{"compound": "BiSbSeTe2", "space_group": "R3m, rhombohedral", "system": "atomically thin sheet, 3 layers", "method": "PBE+D3(BJ)", "cleaving energy [J/m²]": 0.5}
{"compound": "O1-NiO2", "space_group": "P-3m1", "system": "sheet, 3 layers", "method": "PBE+D2", "cleaving energy [J/m²]": 0.4}
{"compound": "2H-WSSe", "space_group": "P6_3mc, hexagonal", "system": "atomically thin sheet, 1 layer", "method": "PBE+D3(BJ)", "cleaving energy [J/m²]": 0.6}
{"compound": "3R-MoSe2", "space_group": "R3m", "system": "sheet, 2 layers", "method": "r2SCAN+D3(BJ)", "cleaving energy [J/m²]": 0.5}
{"compound": "2H-tin disulfide", "space_group": "P-3m1, trigonal", "system": "atomically thin sheet, 2 layers", "method": "PET-OMat-S+D3(BJ) (machine-learned potential)", "cleaving energy [J/m²]": 0.3}
{"compound": "rhombohedral graphite (carbon)", "system": "atomically thin sheet, 2 layers", "method": "LDA", "cleaving energy [J/m²]": 0.1}
{"compound": "ZnSn5O6", "space_group": "Pmm2, orthorhombic", "system": "atomically thin sheet, 1 layer", "method": "PBE+D3(BJ)", "cleaving energy [J/m²]": 0.4}
{"compound": "ordered Bi2S1.5Te1.5", "space_group": "C2/m, monoclinic", "system": "atomically thin sheet, 1 layer", "method": "PBE+D3(BJ)", "cleaving energy [J/m²]": 0.4}
{"compound": "α-tin monoxide", "system": "atomically thin sheet, 2 layers", "method": "LDA", "cleaving energy [J/m²]": 0.5}
{"compound": "O1-cobalt dioxide", "system": "atomically thin sheet, 1 layer", "method": "r2SCAN+D3(BJ)", "cleaving energy [J/m²]": 0.4}
{"compound": "AgNO2", "space_group": "Imm2", "system": "sheet, 2 layers", "method": "PBE+D3(BJ)", "cleaving energy [J/m²]": 0.3}
{"compound": "Ta2Te", "space_group": "P4/nmm", "system": "sheet, 1 layer", "method": "rev-vdW-DF2", "cleaving energy [J/m²]": 0.5}